Computed values

[PBE0] MgSi4(CN2)3N4 (space group #3): net spin moment = 0.00 Bohr magnetons per atom
[DFT (r2SCAN)] SiC (space group #58), (010)-oriented surface: specific surface energy = 3.21 J m⁻² [lab value: SiC (phase not stated): mean surface energy 2.8 J/m² (ceramic)]